Q: What does r2SCAN+rVV10 give for ThCl2F2 [P21/m]?
A: The bulk elastic modulus is 38 GPa.

Task: estimate the HSE06 result for lithium orthothiosilicate (Li4SiS4) [Pnma].
Answer: theoretical band gap Eg 4.42 eV